We ran r2SCAN+rVV10 on bismuth oxytelluride (Bi2O2Te) in #139 and found that its shear modulus is 39 GPa and its Young's modulus is 102 GPa.
We ran r2SCAN+rVV10 on NaIn2Ga in #123 and found that its shear modulus is 19 GPa and its Young's modulus is 48 GPa.
When MnCu5 in C2/m is calculated with r²SCAN, the shear modulus is 56 GPa and the Young's modulus is 149 GPa.
We ran r²SCAN on Nb2Co3Ge in #194 and found that its shear modulus is 95 GPa and its Young's modulus is 246 GPa.